First-principles data

α-cristobalite SiO2(101) with 4.9 single silanols per nm², band of the antisymmetric deformation of CH3 bonded to Si (6 modes per cell) at the reacting site before the step O-SiMe3* + ZrCp(NMe2)3 → O-Zr(C5H5)(NMe2)2* + SiMe3(NMe2) (earlier: SiMe3(NMe2) binds at O-H and loses NMe2 as HNMe2), 1.6 nm² cell by GGA-PBEsol (remark: not checked against measurements) -> per-cell infrared absorption intensity for light polarized normal to the surface 10 km/mol